DFT results

Q: What does PBEsol + harmonic transition-state theory on rescaled r2SCAN geometries and vibrations give for Cl hopping between interstitial positions in Mo<sub>3</sub>Al [Pm-3n] (remark: not checked against measurements; most of the impurity would be trapped at vacancies, so a measured diffusivity would be lower)?
A: The log10 of the diffusivity in m²/s (100 °C) is -11.1, the log10 of the diffusivity in m²/s (400 °C) is -9.0, the log10 of the diffusivity in m²/s (800 °C) is -8.1, the activation energy of diffusion (Arrhenius slope at 400 °C) is 0.35 eV and the log10 of the diffusion prefactor D0 in m²/s (400 °C) is -6.4.

Task: estimate the r2SCAN+rVV10 + harmonic transition-state theory on rescaled r2SCAN geometries and vibrations result for Cl hopping between interstitial positions in zirconium nitride (ZrN) [Fm-3m] (at rest Cl takes a site of N and pushes that atom out) (remark: not checked against measurements; the small cell strains the interstitial, raising its energy; the small cell strains the saddle, raising its energy; most of the impurity would be trapped at vacancies, so a measured diffusivity would be lower).
Answer: log10 of the diffusivity in m²/s (100 °C) -37.6, log10 of the diffusivity in m²/s (400 °C) -24.0, log10 of the diffusivity in m²/s (800 °C) -17.7, activation energy of diffusion (Arrhenius slope at 400 °C) 2.25 eV and log10 of the diffusion prefactor D0 in m²/s (400 °C) -7.1

Q: What does r2SCAN+rVV10 + harmonic transition-state theory on rescaled r2SCAN geometries and vibrations give for N hopping between interstitial positions in tungsten (W) [Im-3m] (remark: the same calculation in r2SCAN missed its lab check on diffusivities)?
A: The log10 of the diffusivity in m²/s (100 °C) is -18.7, the log10 of the diffusivity in m²/s (400 °C) is -13.4, the log10 of the diffusivity in m²/s (800 °C) is -11.0, the activation energy of diffusion (Arrhenius slope at 400 °C) is 0.87 eV and the log10 of the diffusion prefactor D0 in m²/s (400 °C) is -6.9.

Task: estimate the r2SCAN + harmonic transition-state theory result for H hopping between interstitial positions in titanium aluminide (TiAl) [P4/mmm] (no tunneling, in the fastest direction, within the (001) plane) (remark: not checked against measurements; run without spin, though r2SCAN would give the crystal moments).
Answer: log10 of the diffusivity in m²/s (100 °C) -13.9, log10 of the diffusivity in m²/s (400 °C) -10.4, log10 of the diffusivity in m²/s (800 °C) -8.8, activation energy of diffusion (Arrhenius slope at 400 °C) 0.57 eV and log10 of the diffusion prefactor D0 in m²/s (400 °C) -6.1

Q: What does RPBE + harmonic transition-state theory on rescaled r2SCAN geometries and vibrations give for H hopping between interstitial positions in zirconium diboride (ZrB<sub>2</sub>) [P6/mmm] (no tunneling, in the slowest direction, along [001]) (remark: not checked against measurements)?
A: The log10 of the diffusivity in m²/s (100 °C) is -20.2, the log10 of the diffusivity in m²/s (400 °C) is -13.8, the log10 of the diffusivity in m²/s (800 °C) is -10.9, the activation energy of diffusion (Arrhenius slope at 400 °C) is 1.07 eV and the log10 of the diffusion prefactor D0 in m²/s (400 °C) is -5.9.

Q: What does RPBE + harmonic transition-state theory on rescaled r2SCAN geometries and vibrations give for B hopping between interstitial positions in ruthenium monosilicide (RuSi) [Pm-3m] (remark: not checked against measurements; most of the impurity would be trapped at vacancies, so a measured diffusivity would be lower)?
A: The log10 of the diffusivity in m²/s (100 °C) is -25.9, the log10 of the diffusivity in m²/s (400 °C) is -17.1, the log10 of the diffusivity in m²/s (800 °C) is -12.9, the activation energy of diffusion (Arrhenius slope at 400 °C) is 1.48 eV and the log10 of the diffusion prefactor D0 in m²/s (400 °C) is -6.0.

Q: What does r2SCAN+rVV10 + harmonic transition-state theory on rescaled r2SCAN geometries and vibrations give for H hopping between interstitial positions in ScAl [Pm-3m] (no tunneling) (remark: not checked against measurements)?
A: The log10 of the diffusivity in m²/s (100 °C) is -10.5, the log10 of the diffusivity in m²/s (400 °C) is -8.5, the log10 of the diffusivity in m²/s (800 °C) is -7.6, the activation energy of diffusion (Arrhenius slope at 400 °C) is 0.32 eV and the log10 of the diffusion prefactor D0 in m²/s (400 °C) is -6.1.

Q: What does r2SCAN+rVV10 + harmonic transition-state theory on rescaled r2SCAN geometries and vibrations give for O hopping between interstitial positions in Ru<sub>2</sub>Al<sub>3</sub> [I4/mmm] (in the fastest direction, within the (001) plane) (remark: not checked against measurements)?
A: The log10 of the diffusivity in m²/s (100 °C) is -10.9, the log10 of the diffusivity in m²/s (400 °C) is -8.9, the log10 of the diffusivity in m²/s (800 °C) is -8.0, the activation energy of diffusion (Arrhenius slope at 400 °C) is 0.32 eV and the log10 of the diffusion prefactor D0 in m²/s (400 °C) is -6.5.

Q: What does RPBE + harmonic transition-state theory on rescaled r2SCAN geometries and vibrations give for Cl migration by the interstitial mechanism in IrAl [Pm-3m] (remark: not checked against measurements; the real crystal is probably full of vacancies, unlike this ideal one; the small cell strains the interstitial, raising its energy; the small cell strains the saddle, raising its energy; most of the impurity would be trapped at vacancies, so a measured diffusivity would be lower)?
A: The log10 of the diffusivity in m²/s (100 °C) is -14.0, the log10 of the diffusivity in m²/s (400 °C) is -10.8, the log10 of the diffusivity in m²/s (800 °C) is -9.3, the activation energy of diffusion (Arrhenius slope at 400 °C) is 0.53 eV and the log10 of the diffusion prefactor D0 in m²/s (400 °C) is -6.8.

Q: What does PBEsol + harmonic transition-state theory on rescaled r2SCAN geometries and vibrations give for C migration by the interstitial mechanism in RuAl [Pm-3m] (remark: not checked against measurements)?
A: The log10 of the diffusivity in m²/s (100 °C) is -29.3, the log10 of the diffusivity in m²/s (400 °C) is -19.0, the log10 of the diffusivity in m²/s (800 °C) is -14.1, the activation energy of diffusion (Arrhenius slope at 400 °C) is 1.72 eV and the log10 of the diffusion prefactor D0 in m²/s (400 °C) is -6.1.

Q: What does RPBE + harmonic transition-state theory on rescaled r2SCAN geometries and vibrations give for an additional N atom in a-Ta<sub>36</sub>Si<sub>14</sub>N<sub>50</sub> (mean over cells, no tunneling) (remark: not checked against measurements; the glass itself settled at a site, which makes this unsure; a saddle's energy may be too low, if the glass itself settled; mostly host atoms move at a saddle, so the prefactor is poor; a cell of the glass isn't fully settled; exchange with the host's own atoms wasn't searched, and may be easier; for H in metallic glasses such barriers are mostly above the measured ones; a learned potential made the glass; may be off by several orders of magnitude)?
A: The log10 of the diffusivity in m²/s (25 °C) is -50.4, the log10 of the diffusivity in m²/s (100 °C) is -41.6 and the log10 of the diffusivity in m²/s (400 °C) is -25.9.

Task: estimate the r2SCAN+rVV10 + harmonic transition-state theory on rescaled r2SCAN geometries and vibrations result for O migration by the interstitial mechanism in CuAl2 [I4/mcm] (in the fastest direction, along [001]) (remark: not checked against measurements).
Answer: log10 of the diffusivity in m²/s (100 °C) -24.9, log10 of the diffusivity in m²/s (400 °C) -16.4, log10 of the diffusivity in m²/s (800 °C) -12.5, activation energy of diffusion (Arrhenius slope at 400 °C) 1.40 eV and log10 of the diffusion prefactor D0 in m²/s (400 °C) -6.0

Q: What does r2SCAN + harmonic transition-state theory give for O hopping between interstitial positions in hafnium nitride (HfN) [Fm-3m] (remark: not checked against measurements; most of the impurity would be trapped at vacancies, so a measured diffusivity would be lower)?
A: The log10 of the diffusivity in m²/s (100 °C) is -38.4, the log10 of the diffusivity in m²/s (400 °C) is -23.8, the log10 of the diffusivity in m²/s (800 °C) is -17.1, the activation energy of diffusion (Arrhenius slope at 400 °C) is 2.43 eV and the log10 of the diffusion prefactor D0 in m²/s (400 °C) is -5.7.

Q: What does RPBE + harmonic transition-state theory on rescaled r2SCAN geometries and vibrations give for H hopping between interstitial positions in hafnium carbide (HfC) [Fm-3m] (no tunneling) (remark: not checked against measurements; most of the impurity would be trapped at vacancies, so a measured diffusivity would be lower)?
A: The log10 of the diffusivity in m²/s (100 °C) is -14.0, the log10 of the diffusivity in m²/s (400 °C) is -10.9, the log10 of the diffusivity in m²/s (800 °C) is -9.3, the activation energy of diffusion (Arrhenius slope at 400 °C) is 0.54 eV and the log10 of the diffusion prefactor D0 in m²/s (400 °C) is -6.9.

Q: What does RPBE + harmonic transition-state theory on rescaled r2SCAN geometries and vibrations give for O hopping between interstitial positions in tungsten carbide (WC) [P-6m2] (in the slowest direction, within the (001) plane) (remark: not checked against measurements; a lower path may have been missed; most of the impurity would be trapped at vacancies, so a measured diffusivity would be lower)?
A: The log10 of the diffusivity in m²/s (100 °C) is -42.7, the log10 of the diffusivity in m²/s (400 °C) is -26.2, the log10 of the diffusivity in m²/s (800 °C) is -18.5, the activation energy of diffusion (Arrhenius slope at 400 °C) is 2.75 eV and the log10 of the diffusion prefactor D0 in m²/s (400 °C) is -5.6.

Q: What does RPBE + harmonic transition-state theory give for O hopping between interstitial positions in nickel (Ni) [Fm-3m] (ferromagnetic) (remark: this method missed its lab check on diffusivities)?
A: The log10 of the diffusivity in m²/s (100 °C) is -14.7, the log10 of the diffusivity in m²/s (400 °C) is -11.0, the log10 of the diffusivity in m²/s (800 °C) is -9.3, the activation energy of diffusion (Arrhenius slope at 400 °C) is 0.62 eV and the log10 of the diffusion prefactor D0 in m²/s (400 °C) is -6.4.

Q: What does r2SCAN + harmonic transition-state theory give for an additional N atom in a-MoN (mean over cells, no tunneling) (remark: not checked against measurements; the glass itself settled at a saddle, which makes this unsure; a most stable site has a host atom moved to another place, and a lower one may have been missed; one hop may have a higher saddle; the chain of hops may not join up in DFT; leaves out a cell with no converged saddle; exchange with the host's own atoms wasn't searched, and may be easier; for H in metallic glasses such barriers are mostly above the measured ones; a learned potential made the glass; may be off by several orders of magnitude)?
A: The log10 of the diffusivity in m²/s (25 °C) is -48.8, the log10 of the diffusivity in m²/s (100 °C) is -40.3 and the log10 of the diffusivity in m²/s (400 °C) is -25.3.

Q: What does r2SCAN+rVV10 + harmonic transition-state theory on rescaled r2SCAN geometries and vibrations give for H hopping between interstitial positions in tantalum carbide (TaC) [Fm-3m] (no tunneling) (remark: not checked against measurements; most of the impurity would be trapped at vacancies, so a measured diffusivity would be lower)?
A: The log10 of the diffusivity in m²/s (100 °C) is -11.1, the log10 of the diffusivity in m²/s (400 °C) is -9.0, the log10 of the diffusivity in m²/s (800 °C) is -8.0, the activation energy of diffusion (Arrhenius slope at 400 °C) is 0.35 eV and the log10 of the diffusion prefactor D0 in m²/s (400 °C) is -6.4.

Q: What does r2SCAN+rVV10 + harmonic transition-state theory on rescaled r2SCAN geometries and vibrations give for H migration by the interstitial mechanism in TiSi2 [Fddd] (no tunneling, with a the shortest axis and c the longest, in the slowest direction, along [100]) (remark: not checked against measurements)?
A: The log10 of the diffusivity in m²/s (100 °C) is -12.3, the log10 of the diffusivity in m²/s (400 °C) is -9.8, the log10 of the diffusivity in m²/s (800 °C) is -8.6, the activation energy of diffusion (Arrhenius slope at 400 °C) is 0.42 eV and the log10 of the diffusion prefactor D0 in m²/s (400 °C) is -6.6.

Q: What does r2SCAN+rVV10 + harmonic transition-state theory on rescaled r2SCAN geometries and vibrations give for F hopping between interstitial positions in titanium trialuminide (TiAl<sub>3</sub>) [I4/mmm] (in the fastest direction, within the (001) plane) (remark: not checked against measurements)?
A: The log10 of the diffusivity in m²/s (100 °C) is -9.2, the log10 of the diffusivity in m²/s (400 °C) is -8.3, the log10 of the diffusivity in m²/s (800 °C) is -7.8, the activation energy of diffusion (Arrhenius slope at 400 °C) is 0.16 eV and the log10 of the diffusion prefactor D0 in m²/s (400 °C) is -7.1.

Q: What does PBEsol + harmonic transition-state theory on rescaled r2SCAN geometries and vibrations give for Cl hopping between interstitial positions in ruthenium (Ru) [P6<sub>3</sub>/mmc] (in the slowest direction, nearly isotropic) (remark: not checked against measurements; the small cell strains the interstitial, raising its energy; the small cell strains the saddle, raising its energy; most of the impurity would be trapped at vacancies, so a measured diffusivity would be lower)?
A: The log10 of the diffusivity in m²/s (100 °C) is -18.9, the log10 of the diffusivity in m²/s (400 °C) is -13.3, the log10 of the diffusivity in m²/s (800 °C) is -10.7, the activation energy of diffusion (Arrhenius slope at 400 °C) is 0.93 eV and the log10 of the diffusion prefactor D0 in m²/s (400 °C) is -6.4.

Task: estimate the r2SCAN+rVV10 + harmonic transition-state theory on rescaled r2SCAN geometries and vibrations result for H hopping between interstitial positions in Ni<sub>2</sub>Al<sub>3</sub> [P-3m1] (no tunneling, in the slowest direction, nearly isotropic) (remark: not checked against measurements).
Answer: log10 of the diffusivity in m²/s (100 °C) -14.7, log10 of the diffusivity in m²/s (400 °C) -10.7, log10 of the diffusivity in m²/s (800 °C) -9.0, activation energy of diffusion (Arrhenius slope at 400 °C) 0.65 eV and log10 of the diffusion prefactor D0 in m²/s (400 °C) -5.9

Task: estimate the RPBE + harmonic transition-state theory on rescaled r2SCAN geometries and vibrations result for H migration by the interstitial mechanism in RhSi [Pnma] (no tunneling, in the slowest direction, nearly isotropic) (remark: not checked against measurements).
Answer: log10 of the diffusivity in m²/s (100 °C) -12.4, log10 of the diffusivity in m²/s (400 °C) -9.5, log10 of the diffusivity in m²/s (800 °C) -8.3, activation energy of diffusion (Arrhenius slope at 400 °C) 0.45 eV and log10 of the diffusion prefactor D0 in m²/s (400 °C) -6.1

Q: What does r2SCAN + harmonic transition-state theory give for an extra F atom in amorphous Ti35Si22N43 (mean over cells, no tunneling) (remark: not checked against measurements; the glass itself settled at a site, which makes this unsure; for H in metallic glasses such barriers are mostly above the measured ones; a learned potential made the glass; may be off by several orders of magnitude)?
A: The log10 of the diffusivity in m²/s (25 °C) is -49.6, the log10 of the diffusivity in m²/s (100 °C) is -41.0 and the log10 of the diffusivity in m²/s (400 °C) is -25.7.

Task: estimate the RPBE + harmonic transition-state theory on rescaled r2SCAN geometries and vibrations result for F hopping between interstitial positions in ditantalum nitride (Ta<sub>2</sub>N) [P-31m] (in the fastest direction, within the (001) plane) (remark: not checked against measurements; most of the impurity would be trapped at vacancies, so a measured diffusivity would be lower; reaching this path from the most stable site may cost more).
Answer: log10 of the diffusivity in m²/s (100 °C) -16.9, log10 of the diffusivity in m²/s (400 °C) -12.3, log10 of the diffusivity in m²/s (800 °C) -10.1, activation energy of diffusion (Arrhenius slope at 400 °C) 0.78 eV and log10 of the diffusion prefactor D0 in m²/s (400 °C) -6.4

Q: What does r2SCAN+rVV10 + harmonic transition-state theory on rescaled r2SCAN geometries and vibrations give for N hopping between interstitial positions in platinum dialuminide (PtAl<sub>2</sub>) [Fm-3m] (remark: not checked against measurements; a lower, broken-up form of the interstitial isn't counted)?
A: The log10 of the diffusivity in m²/s (100 °C) is -13.7, the log10 of the diffusivity in m²/s (400 °C) is -10.4, the log10 of the diffusivity in m²/s (800 °C) is -8.9, the activation energy of diffusion (Arrhenius slope at 400 °C) is 0.55 eV and the log10 of the diffusion prefactor D0 in m²/s (400 °C) is -6.3.

Q: What does PBEsol + harmonic transition-state theory on rescaled r2SCAN geometries and vibrations give for F migration by the interstitial mechanism in Ag [Fm-3m] (remark: not checked against measurements; most of the impurity would be trapped at vacancies, so a measured diffusivity would be lower)?
A: The log10 of the diffusivity in m²/s (100 °C) is -10.7, the log10 of the diffusivity in m²/s (400 °C) is -8.8, the log10 of the diffusivity in m²/s (800 °C) is -7.9, the activation energy of diffusion (Arrhenius slope at 400 °C) is 0.32 eV and the log10 of the diffusion prefactor D0 in m²/s (400 °C) is -6.4.

Task: estimate the r2SCAN + harmonic transition-state theory result for B hopping between interstitial positions in titanium carbide (TiC) [Fm-3m] (remark: not checked against measurements; most of the impurity would be trapped at vacancies, so a measured diffusivity would be lower).
Answer: log10 of the diffusivity in m²/s (100 °C) -23.9, log10 of the diffusivity in m²/s (400 °C) -16.1, log10 of the diffusivity in m²/s (800 °C) -12.4, activation energy of diffusion (Arrhenius slope at 400 °C) 1.30 eV and log10 of the diffusion prefactor D0 in m²/s (400 °C) -6.3

Task: estimate the r2SCAN + harmonic transition-state theory result for an additional O atom in a-WN (mean over cells, no tunneling) (remark: not checked against measurements; the glass itself settled at a site, which makes this unsure; one hop may have a higher saddle; an unconverged hop may be higher; mostly host atoms move at a saddle, so the prefactor is poor; leaves out a cell with no converged saddle; for H in metallic glasses such barriers are mostly above the measured ones; a learned potential made the glass; may be off by several orders of magnitude).
Answer: log10 of the diffusivity in m²/s (25 °C) -45.6, log10 of the diffusivity in m²/s (100 °C) -37.8 and log10 of the diffusivity in m²/s (400 °C) -23.9

Task: estimate the r2SCAN + harmonic transition-state theory result for an extra N atom in amorphous Ti42Si8N50 (mean over cells, no tunneling) (remark: not checked against measurements; the glass itself settled at a site, which makes this unsure; a most stable site has a host atom moved to another place, and a lower one may have been missed; exchange with the host's own atoms wasn't searched, and may be easier; for H in metallic glasses such barriers are mostly above the measured ones; a learned potential made the glass; may be off by several orders of magnitude).
Answer: log10 of the diffusivity in m²/s (25 °C) -63.0, log10 of the diffusivity in m²/s (100 °C) -51.7 and log10 of the diffusivity in m²/s (400 °C) -31.6

Task: estimate the r2SCAN + harmonic transition-state theory result for an additional O atom in a-W<sub>4</sub>N (mean over cells, no tunneling) (remark: not checked against measurements; the glass itself settled at a site, which makes this unsure; a most stable site has a host atom moved to another place, and a lower one may have been missed; for H in metallic glasses such barriers are mostly above the measured ones; a learned potential made the glass; may be off by several orders of magnitude).
Answer: log10 of the diffusivity in m²/s (25 °C) -43.4, log10 of the diffusivity in m²/s (100 °C) -36.0 and log10 of the diffusivity in m²/s (400 °C) -22.9

Task: estimate the r2SCAN+rVV10 + harmonic transition-state theory on rescaled r2SCAN geometries and vibrations result for Ar hopping between interstitial positions in copper (Cu) [Fm-3m] (at rest Ar takes a site of Cu and pushes that atom out) (remark: not checked against measurements; the small cell strains the interstitial, raising its energy; the small cell strains the saddle, raising its energy; most of the impurity would be trapped at vacancies, so a measured diffusivity would be lower; reaching this path from the most stable site may cost more).
Answer: log10 of the diffusivity in m²/s (100 °C) -13.1, log10 of the diffusivity in m²/s (400 °C) -10.7, log10 of the diffusivity in m²/s (800 °C) -9.5, activation energy of diffusion (Arrhenius slope at 400 °C) 0.42 eV and log10 of the diffusion prefactor D0 in m²/s (400 °C) -7.6